{"compound": "Y2ScInN4", "space_group": "R3m", "system": "Ti atom occupying an In lattice site, 1 in 4", "method": "DFT (r2SCAN)", "theoretical maximum bandgap in the neighbourhood of the Fermi energy [eV]": 0.971, "theoretical E_gap (HOMO-LUMO) [eV]": 0.000}
{"compound": "InGa5P4As2", "space_group": "C222", "system": "S atom occupying an As lattice site, 1 in 4", "method": "DFT (r2SCAN)", "substitution energy E_sub [eV]": 0.55}
{"compound": "Fe2NiTe2", "space_group": "Ibam", "system": "sheet, 1 layer", "method": "rVV10", "workfunction [eV]": 4.29}
{"compound": "Al2O3 (aluminum oxide)", "space_group": "P21/c", "system": "(010) slab, 18.0 Å film", "method": "hybrid DFT (HSE06)", "theoretical E_g [eV]": 4.87, "observed": "bulk Al2O3 (phase not stated): band gap 8.8 eV (direct)"}